{"compound": "(01-12) surface of α-AlF3 at its hexacoordinate site", "system": "ligand transfer F* + TiCl4 → Cl* + TiFCl3, which hands Cl to a top Al atom (originally bonded to 6 F; already with 1 Cl in place of as many F), in-plane supercell area: 1.92 nm2", "method": "r²SCAN+rVV10", "remark": "not checked against measurements", "adsorption energy of the reactant in the initial state, negative when bound [eV]": -1.63}
{"compound": "acid hydrolysis of the Al–O bond in the Al2O3 cluster model Al(OH)2(H2O)-OAl(OH)2(H2O) by aqueous H3O⁺", "system": "3 extra explicit H2O, [etchant] = 1 M, hydrolysis pathway", "method": "LC-ωPBE-D3(BJ)/SMD//B3LYP-D4", "remark": "this method missed its lab check; includes the metal's uptake of water; the metal may hold too few waters; forms with a further bridge, which can be much lower, were left out", "G_rel of the product complex (25 °C, reference: infinitely separated reactants) [kJ mol⁻¹]": -23.8}
{"compound": "O diffusion along the Σ17 (530)[001] symmetric tilt grain boundary in bcc Mo", "method": "RPBE", "remark": "the same calculation in r2SCAN missed its lab check", "O interstitial migration barrier along [001] [eV]": 0.97, "O interstitial migration barrier along [3-50] [eV]": 1.19}
{"compound": "BAs", "space_group": "F-43m", "system": "in biaxial tension in (100), equal strains in the plane, free along its normal", "method": "r2SCAN", "strain energy at 12% biaxial strain [meV per atom]": 304.7, "strain energy at 14% biaxial strain [meV per atom]": 395.8, "strain energy at 16% biaxial strain [meV per atom]": 493.1, "strain energy at 18% biaxial strain [meV per atom]": 594.9, "strain energy at 20% biaxial strain [meV per atom]": 699.8, "strain energy at 22% biaxial strain [meV per atom]": 806.5}